At the linear response in PBEsol level, Sn3As2Te in P-3m1 shows a λ of 0.74.